Calculations on the rhombohedral Li$_3$Ta$_8$Ir$_8$Ga$_3$Sn$_5$(0001) surface in R3m with r2SCAN (remark: may be polar) yield a specific surface energy of 1.94 J/m².